Task: estimate the PET-OMat-S (machine-learned potential) result for a manganese-for-gallium substitution (Mn$_{\mathrm{Ga}}$) (site 3 of 4) in InGa$_2$N$_3$ in P3m1, No. 156 (substituted fraction x = 1/12).
Answer: substitution energy 1.56 eV